1. the aqueous cleavage of the Si-N bond of SiF2-NH in the ring SiF2NH(SiH2NH) (a cluster model of silicon nitride) by OH⁻, 3 further explicit waters, etchant at 1 mol/L, an alternative to the lowest path found, associative path: r2SCAN-D4/SMD//B3LYP-D4 (remark: this method missed its lab check; ωB97M-V's Si-N barriers are far below those from measured etch rates) effective activation Gibbs energy at 25 °C (maximum rise above the lowest preceding minimum, reactants included) 34.5 kJ/mol